DFT results

Mg3Rh2Cu [P4/mmm, no. 123]
functional: PET-OMAD-S (machine-learned potential)
bulk modulus B0: 102 GPa